1. Zn3InGa2 (space group C2/m): r²SCAN CIE L* 93, CIE 1976 a* coordinate 0.00, CIELAB b* (+ yellow, − blue) -1, CIE 1976 a,b chroma 1
2. Ba2SnGeN (space group P21/m): r²SCAN+rVV10 CIE L* 67, CIE 1976 a* coordinate -4, CIELAB b* (+ yellow, − blue) 3, CIE 1976 a,b chroma 5
3. monoclinic Pd₄AuAs (space group C2/m): r²SCAN CIE L* 81, CIE 1976 a* coordinate 0.00, CIELAB b* (+ yellow, − blue) 5, CIE 1976 a,b chroma 5
4. orthorhombic Ti₃ZnB₄ (space group Pmmm): r²SCAN CIE L* 76, CIE 1976 a* coordinate 3, CIELAB b* (+ yellow, − blue) 2, CIE 1976 a,b chroma 4
5. tetragonal BaCu₂Sb₂ (space group P4/nmm): r²SCAN CIE L* 69, CIE 1976 a* coordinate -3, CIELAB b* (+ yellow, − blue) -9, CIE 1976 a,b chroma 10
6. tetragonal BaPrMn₂O₆ (space group P4/mmm): r²SCAN+U CIE L* 45, CIE 1976 a* coordinate 12, CIELAB b* (+ yellow, − blue) 19, CIE 1976 a,b chroma 23
7. orthorhombic TiAl₅ (space group Cmmm): r²SCAN CIE L* 84, CIE 1976 a* coordinate -2, CIELAB b* (+ yellow, − blue) -2, CIE 1976 a,b chroma 2
8. tetragonal YSc₂Ir₃ (space group P4/mmm): r²SCAN CIE L* 78, CIE 1976 a* coordinate 4, CIELAB b* (+ yellow, − blue) 22, CIE 1976 a,b chroma 22
9. monoclinic La₂Pd₂Ga₃ (space group C2/m): r²SCAN CIE L* 80, CIE 1976 a* coordinate 0.00, CIELAB b* (+ yellow, − blue) 4, CIE 1976 a,b chroma 4
10. tetragonal Sr₂Pd₄Ga₃Sn (space group P4̄m2): r²SCAN CIE L* 87, CIE 1976 a* coordinate -2, CIELAB b* (+ yellow, − blue) 14, CIE 1976 a,b chroma 14
11. Sc3CuGa2 (space group P4/mmm): r²SCAN CIE L* 78, CIE 1976 a* coordinate 2, CIELAB b* (+ yellow, − blue) 1, CIE 1976 a,b chroma 2
12. monoclinic Pt₈Zn₂Ge (space group C2/m): r²SCAN CIE L* 82, CIE 1976 a* coordinate 0.00, CIELAB b* (+ yellow, − blue) 3, CIE 1976 a,b chroma 4
13. Ba2Mg3Pt2 (space group C2/m): r²SCAN CIE L* 78, CIE 1976 a* coordinate 0.00, CIELAB b* (+ yellow, − blue) 10, CIE 1976 a,b chroma 10
14. Pd8SbAs2 (space group C2/m): r²SCAN CIE L* 78, CIE 1976 a* coordinate 1, CIELAB b* (+ yellow, − blue) 9, CIE 1976 a,b chroma 9
15. rhombohedral LaCuAu₄In₂ (space group R3̄m): r²SCAN CIE L* 84, CIE 1976 a* coordinate -2, CIELAB b* (+ yellow, − blue) 7, CIE 1976 a,b chroma 7
16. La6CoIn2 (space group C2/m): r²SCAN CIE L* 79, CIE 1976 a* coordinate -1, CIELAB b* (+ yellow, − blue) 4, CIE 1976 a,b chroma 4
17. cubic LaCu₄Ag (space group F4̄3m): r²SCAN CIE L* 79, CIE 1976 a* coordinate -1, CIELAB b* (+ yellow, − blue) 7, CIE 1976 a,b chroma 7
18. triclinic VWIr₃ (space group P1̄): r²SCAN CIE L* 83, CIE 1976 a* coordinate 0.00, CIELAB b* (+ yellow, − blue) 1, CIE 1976 a,b chroma 1
19. rhombohedral ScAu₆Zn₈ (space group R3̄): r²SCAN CIE L* 82, CIE 1976 a* coordinate -1, CIELAB b* (+ yellow, − blue) -3, CIE 1976 a,b chroma 4
20. Ca6Cu2Sn7 (space group C2/m): r²SCAN CIE L* 75, CIE 1976 a* coordinate -1, CIELAB b* (+ yellow, − blue) -2, CIE 1976 a,b chroma 2
21. hexagonal Zr₅AlSn₃ (space group P6₃/mcm): r²SCAN CIE L* 76, CIE 1976 a* coordinate 1, CIELAB b* (+ yellow, − blue) 5, CIE 1976 a,b chroma 5
22. Ca3Cu2Zn (space group P4/mmm): r²SCAN CIE L* 77, CIE 1976 a* coordinate 6, CIELAB b* (+ yellow, − blue) 9, CIE 1976 a,b chroma 11
23. orthorhombic Y₂In₃ (space group Fdd2): r²SCAN CIE L* 77, CIE 1976 a* coordinate 3, CIELAB b* (+ yellow, − blue) 4, CIE 1976 a,b chroma 5
24. tetragonal SrNi₄Ge₄ (space group I4/m): r²SCAN CIE L* 80, CIE 1976 a* coordinate -1, CIELAB b* (+ yellow, − blue) 6, CIE 1976 a,b chroma 7
25. cubic ErCu₄Ag (space group F4̄3m): r²SCAN CIE L* 82, CIE 1976 a* coordinate -5, CIELAB b* (+ yellow, − blue) 6, CIE 1976 a,b chroma 8
26. Ca6AgIn (space group I4/mmm): r²SCAN CIE L* 86, CIE 1976 a* coordinate -2, CIELAB b* (+ yellow, − blue) 23, CIE 1976 a,b chroma 23
27. orthorhombic ZrPd₆Cu₅ (space group Cmmm): r²SCAN CIE L* 81, CIE 1976 a* coordinate 1, CIELAB b* (+ yellow, − blue) -3, CIE 1976 a,b chroma 3
28. La2Tc2Cl (space group P63/mmc): r²SCAN+rVV10 CIE L* 72, CIE 1976 a* coordinate 1, CIELAB b* (+ yellow, − blue) 1, CIE 1976 a,b chroma 2
29. YMg2Ga6 (space group P6/mmm): r²SCAN CIE L* 88, CIE 1976 a* coordinate -2, CIELAB b* (+ yellow, − blue) 0.00, CIE 1976 a,b chroma 2
30. hexagonal Mg₂CuIn (space group P6₃/mmc): r²SCAN CIE L* 89, CIE 1976 a* coordinate -3, CIELAB b* (+ yellow, − blue) -3, CIE 1976 a,b chroma 4
31. LaCu3Zn (space group I4mm): r²SCAN CIE L* 83, CIE 1976 a* coordinate 2, CIELAB b* (+ yellow, − blue) 11, CIE 1976 a,b chroma 11
32. monoclinic Ba₂Rh₂Sn₃ (space group C2/m): r²SCAN CIE L* 73, CIE 1976 a* coordinate 0.00, CIELAB b* (+ yellow, − blue) 1, CIE 1976 a,b chroma 1